Calculated properties

When Hf3Se4Te2 (C2/m, monoclinic) (pressurized to 0.5 GPa) is calculated with r2SCAN+D3(BJ), the volume is 27 Å³ per atom.